First-principles data

formula; space group; theory; result
Mg2AuZn3; R-3m; PBEsol; DOS within ~0.2 eV of E_F 0.261 states/eV per atom
Zr2TiAg; P42/mmc; WC; DOS within ~0.2 eV of E_F 1.360 states/eV per atom
cubic VCu7; Fm-3m; HISS; "DOS within ~0.2 eV of E_F 0.265 states/eV per atom; degree of spin polarisation around E_F -18.40 %; maximum site-projected spin moment 2.485 μB"
rhombohedral Pd4Cu3; R3; PBEsol+SOC; DOS within ~0.2 eV of E_F 0.852 states/eV per atom